Calculated properties

Q: What does HSE06 give for a monovacancy complexed with a monovacancy in diamond-cubic Ge (space group Fd-3m, #227) (at the measured lattice, charge -1, spin 1/2, about Cs symmetry, nucleus: Ge with 3 Ge at 2.48 to 2.50 Å, with the most spin, mean of 2 alike) (remark: this charge is never the stable one; may be spin-contaminated; the isotropic part lacks core polarization)?
A: The isotropic hyperfine coupling A_iso of the ⁷³Ge nucleus is -177 MHz and the uniaxial part (A∥ − A_iso)/2 of the Ge-73 hyperfine tensor is -9.26 MHz.

Q: What does HSE06 give for the germanium vacancy complexed with a hydrogen interstitial defect in tetragonal GeO2 (charge -2, spin 1/2, about Cs symmetry, nucleus: Ge with 6 O at 1.86 to 1.92 Å, 1.92 Å from the atom with the most spin) (remark: the isotropic part lacks core polarization)?
A: The isotropic hyperfine coupling A_iso of the ⁷³Ge nucleus is 10.6 MHz and the uniaxial part (A∥ − A_iso)/2 of the Ge-73 hyperfine tensor is 0.27 MHz.

Q: What does PBEsol on HSE06 geometries give for copper substituting for silicon in zinc-blende Si0.5Ge0.5 (space group F-43m, #216) (an ordered alloy, charge 0, spin 1/2, about Cs symmetry, nucleus: Ge with 4 Si at 2.40 to 2.41 Å, 3.95 Å from the atom with the most spin) (remark: not the lowest state that a search found; not HSE06's ground state; probably depends on the cell's size; a mean over unlike nuclei or directions; sensitive to the k-mesh; rough, as it's sensitive to the k-mesh; the isotropic part lacks core polarization)?
A: The isotropic hyperfine coupling A_iso of the ⁷³Ge nucleus is -5.01 MHz and the uniaxial part (A∥ − A_iso)/2 of the Ge-73 hyperfine tensor is -1.71 MHz.